DFT results

Crystal; Symmetry; System; Functional; Remark; Magnetic moment per atom [Bohr magnetons per atom]
Ag2FePbS4; Fmm2; -; r2SCAN; -; 0.0
Mn2SnS4; Cmmm, orthorhombic; +1.5% shear strain between [010] and [100]; LDA; -; 0.0
ErCu4Zn; F-43m, cubic; -; HISS; -; 0.5
VMoF6; R-3; -; r2SCAN; -; 0.6
VHfS4; P-6m2, hexagonal; on the lattice of WHfS4; LDA; -; 0.1
PbReF6; R-3; -; PBEsol; -; 0.4
Mn2AlPd9; P-3m1; -; BEEF-vdW; -; 0.7
VNi2Si2; I4/mmm, tetragonal; on the lattice of TaNi2Si2; TPSS; -; 0.2
ordered Cs0.5Rb1.5CoO2; Amm2, orthorhombic; -; HSE06; -; 0.6
PtMn; Pm-3m, cubic; -; BEEF-vdW; not the ground state; 2.3
PdNi; Pm-3m, cubic; -; LDA; -; 0.0
HfVSi2O7; C2; -; BEEF-vdW; -; 0.3
Mn6Al2GaSi3; Immm, orthorhombic; -; optB88-vdW+SOC; -; 1.0
MnTe2; P-3m1; -; r2SCAN+rVV10; -; 1.0
AuRh; P-6m2, hexagonal; -; HISS; -; 0.7
Ti2VW; Fm-3m; -; optPBE-vdW; -; 0.6